r²SCAN predicts that tetragonal Pt2 Th1 (I4/mmm) has a density of 16.35 g/cc, an energy relative to the most stable decomposition products of -63 meV/atom, a cohesion energy of 7.09 eV/atom and a density of states at the Fermi energy of 0.29 per eV per atom. r²SCAN predicts that AuCu3-type YIn3 (nonmagnetic calculation) has a density of 7.33 g/cc, a cohesion energy of 3.36 eV/atom and a density of states at the Fermi energy of 0.489 per eV per atom. r²SCAN gives orthorhombic Al1 Co1 Si1 (Pnma) a density of 4.75 g/cc, an energy relative to the most stable decomposition products of 38 meV/atom, a cohesion energy of 4.72 eV/atom and a density of states at the Fermi energy of 0.48 per eV per atom. r2SCAN+rVV10 gives CaSeO4 (I41/a) a density of 4.15 g/cc, an energy relative to the most stable decomposition products of -124 meV/atom and a cohesion energy of 4.60 eV/atom. As measured, CaSeO4 (I41/a) has a density of 3.93 g/cm³ (tetragonal). r²SCAN predicts that monoclinic Br1 H3 Li4 O3 (P2_1/m) has a density of 2.00 g/cc, an energy relative to the most stable decomposition products of -17 meV/atom and a cohesion energy of 3.78 eV/atom. In the lab, Br1 H3 Li4 O3 (phase not stated) shows a density of 1.85 g/cm³ (solid close to the peritectic temperature of 289 C). r²SCAN predicts that rhombohedral Al2 C3 V5 (R-3m) has a density of 5.08 g/cc, an energy relative to the most stable decomposition products of 3 meV/atom, a cohesion energy of 5.94 eV/atom and a density of states at the Fermi energy of 0.50 per eV per atom. r2SCAN+rVV10 predicts that monoclinic C2 F6 S1 (P2_1/m) has a density of 2.41 g/cc, an energy relative to the most stable decomposition products of 551 meV/atom and a cohesion energy of 3.79 eV/atom. r²SCAN predicts that hexagonal Nb3 Se4 (P6_3/m) has a density of 6.41 g/cc, an energy relative to the most stable decomposition products of -48 meV/atom, a cohesion energy of 5.23 eV/atom and a density of states at the Fermi energy of 0.46 per eV per atom. r²SCAN gives tetragonal La1 Ru2 Si2 (I4/mmm) a density of 7.38 g/cc, an energy relative to the most stable decomposition products of -106 meV/atom, a cohesion energy of 6.12 eV/atom and a density of states at the Fermi energy of 0.37 per eV per atom. r²SCAN predicts that CuAu-ordered CuInS2 (P-4m2) has a density of 4.74 g/cc, an energy relative to the most stable decomposition products of -42 meV/atom and a cohesion energy of 3.69 eV/atom. Experimentally, CuInS2 (chalcopyrite, I-42d) has a density of 4.75 g/cm³. r²SCAN predicts that BaPd2In (Pnma) has a density of 7.85 g/cc, an energy relative to the most stable decomposition products of 43 meV/atom, a cohesion energy of 3.81 eV/atom and a density of states at the Fermi energy of 0.44 per eV per atom. r²SCAN predicts that monoclinic Pt1 Te5 (P2/m) has a density of 7.65 g/cc, an energy relative to the most stable decomposition products of 43 meV/atom, a cohesion energy of 3.01 eV/atom and a density of states at the Fermi energy of 0.23 per eV per atom. r²SCAN gives tetragonal Al4 La1 (I4/mmm) a density of 3.86 g/cc, an energy relative to the most stable decomposition products of 5 meV/atom, a cohesion energy of 4.04 eV/atom and a density of states at the Fermi energy of 0.50 per eV per atom. As measured, it has a density of 4.08 g/cm³ (tetragonal, X-ray density). r2SCAN+U+rVV10 gives monoclinic Mn5 O8 (C2/m) a density of 4.94 g/cc and an energy relative to the most stable decomposition products of 3 meV/atom. Experiment gives it a density of 4.85 g/cm³ (monoclinic, 293 K). r²SCAN predicts that orthorhombic Co2 Ge1 (Pnma) has a density of 9.30 g/cc, an energy relative to the most stable decomposition products of 81 meV/atom, a cohesion energy of 4.43 eV/atom and a density of states at the Fermi energy of 0.58 per eV per atom. In experiments on Co2 Ge1 (hexagonal, P63/mmc), the density is 8.91 g/cm³ (theoretical). r2SCAN+rVV10 gives Ni5Si (Cmmm) a density of 8.59 g/cc, an energy relative to the most stable decomposition products of 29 meV/atom, a cohesion energy of 5.17 eV/atom and a density of states at the Fermi energy of 0.82 per eV per atom. r2SCAN+rVV10 gives rhombohedral S1 Si1 Y2 (R-3m) a density of 4.27 g/cc, an energy relative to the most stable decomposition products of 59 meV/atom, a cohesion energy of 5.75 eV/atom and a density of states at the Fermi energy of 0.21 per eV per atom. r²SCAN gives tetragonal Hg1 Mg2 S4 Zn1 (I-42m) a density of 4.07 g/cc, an energy relative to the most stable decomposition products of 29 meV/atom and a cohesion energy of 3.26 eV/atom. r²SCAN gives orthorhombic Bi2 Hg1 O5 (Pbca) a density of 9.46 g/cc, an energy relative to the most stable decomposition products of 50 meV/atom and a cohesion energy of 3.28 eV/atom. r²SCAN predicts that Fe5Ga3 (Cmmm) has a density of 7.98 g/cc, an energy relative to the most stable decomposition products of 27 meV/atom, a cohesion energy of 4.07 eV/atom and a density of states at the Fermi energy of 0.36 per eV per atom. r2SCAN+rVV10 predicts that trigonal Cl3 K2 Na1 (P-3m1) has a density of 2.11 g/cc, an energy relative to the most stable decomposition products of 16 meV/atom and a cohesion energy of 3.38 eV/atom. r²SCAN gives rhombohedral Co15 Mn2 Pr2 (R-3m) a density of 8.37 g/cc, an energy relative to the most stable decomposition products of 23 meV/atom and a density of states at the Fermi energy of 0.59 per eV per atom. r²SCAN predicts that orthorhombic Ca1 O3 Ru1 (Pnma) has a density of 5.54 g/cc, an energy relative to the most stable decomposition products of -30 meV/atom, a cohesion energy of 5.46 eV/atom and a density of states at the Fermi energy of 0.37 per eV per atom. r²SCAN gives Ag2BeSiS4 (Pc) a density of 4.11 g/cc, an energy relative to the most stable decomposition products of 6 meV/atom and a cohesion energy of 3.91 eV/atom. r2SCAN+rVV10 predicts that rock-salt SnSe (Fm-3m) has a density of 6.12 g/cc, an energy relative to the most stable decomposition products of 38 meV/atom, a cohesion energy of 3.50 eV/atom and a density of states at the Fermi energy of 0.01 per eV per atom. In the lab, SnSe (Pnma) shows a density of 6.179 g/cm³ and a cohesive energy of 619 kJ/mol (heats of formation). r²SCAN predicts that tetragonal Ca1 Ge2 Mn2 (I4/mmm) has a density of 5.19 g/cc, an energy relative to the most stable decomposition products of -75 meV/atom, a cohesion energy of 3.78 eV/atom and a density of states at the Fermi energy of 0.25 per eV per atom. r²SCAN gives monoclinic Cu1 Sc2 Si2 (C2/m) a density of 4.21 g/cc, an energy relative to the most stable decomposition products of 21 meV/atom, a cohesion energy of 5.00 eV/atom and a density of states at the Fermi energy of 0.55 per eV per atom. r²SCAN gives SrBiO2Cl (Cmcm) a density of 6.03 g/cc, an energy relative to the most stable decomposition products of -52 meV/atom and a cohesion energy of 4.44 eV/atom. r2SCAN+U gives monoclinic Fe1 K1 O8 Ti3 (Cm) a density of 3.98 g/cc and an energy relative to the most stable decomposition products of 22 meV/atom. r²SCAN gives orthorhombic K2 O6 S3 (Pnma) a density of 2.33 g/cc, an energy relative to the most stable decomposition products of 41 meV/atom and a cohesion energy of 4.11 eV/atom. In experiments on it, the density is 2.304 g/cm³ (orthorhombic). r2SCAN+rVV10 gives rhombohedral Sb1 Si1 Te3 (R-3) a density of 5.46 g/cc, an energy relative to the most stable decomposition products of -25 meV/atom and a cohesion energy of 3.16 eV/atom. r²SCAN predicts that Zr6NiBi2 (P-62m) has a density of 8.53 g/cc, an energy relative to the most stable decomposition products of -55 meV/atom, a cohesion energy of 5.26 eV/atom and a density of states at the Fermi energy of 0.72 per eV per atom.